Crystal & Symmetry & Theory & Remark & Energy relative to the composition-weighted average of LiC and NaC in their Immm forms [meV atom⁻¹] \\
\hline
NaLiC$_2$ & Imm2, no. 44 & r²SCAN+D3(BJ) & doubtful: it includes the strain energy of another functional's geometry & 64.12 \\
NaLi$_3$C$_4$ & Pmm2, no. 25 & PBE & - & 42.04 \\